Computed values

At the r2SCAN level, Na₂MnCl₄ (Pbam) shows a density of 2.56 g/cm³, an E_compound − E_competing phases of 4 meV per atom and a cohesive energy per atom of 3.40 eV per atom. In experiments on Na2MnCl4 (Pbam), the density is 2.53 g/cm³ (Sr2PbO4 type, single crystal, flotation in toluene).
According to r2SCAN, Gd₂Pd₂Sn (P4/mbm) has a bulk modulus K of 93 GPa.
According to r2SCANh, CsLiS (P4/nmm) has a calculated E_g^dir of 3.54 eV, a density of 3.66 g/cm³ and an E_compound − E_competing phases of -12 meV per atom.
At the r2SCAN level, SrSb (P63/mmc) shows a formation energy from the elements of -1.17 eV per atom.
At the PBE level, Lu₂O₃ (lutetium oxide) (Fddd) shows a magnetic moment of 0.00 μB/atom.
According to r2SCAN, NaUN2 (C2/c) has a density of 8.16 g/cm³, an E_compound − E_competing phases of 6 meV per atom and a cohesive energy per atom of 5.30 eV per atom.
According to PBE, BaCaF₄ (I4₁/amd) has a density of 4.12 g/cm³, an E_compound − E_competing phases of 49 meV per atom and a cohesive energy per atom of 5.26 eV per atom.
According to HSE06, weissbergite (thallium antimony sulfide) (P-1) has a calculated E_g^dir of 1.89 eV. As measured, TlSbS2 (P-1) has a smallest direct gap of 1.69 eV (300 K, reflectivity).